DFT results

An In atom (bonded to 5 O; 2.79 Å from the defect) at interstitial H (charge -1; as H on metal; nearest metals In at 1.8 Å, In at 2.8 Å, Ga at 3.0 Å, Zn at 3.2 Å and In at 3.3 Å) in InGaZnO4 (amorphous, low density, 5.24 g/cm³) was studied in r2SCAN meta-GGA (remark: not checked against measurements; a learned potential made the glass; usually not the lowest form at this charge; includes a lasting rearrangement of the glass; without the cell's charged background, about 0.2 eV higher per unit of positive charge; with the core hole its sign may differ), where its initial-state In 1s binding-energy shift (relative to its element's mean in the defect-free film) equals 0.00 eV and its initial-state In 1s binding-energy shift (relative to the same atom without the defect) equals -0.10 eV.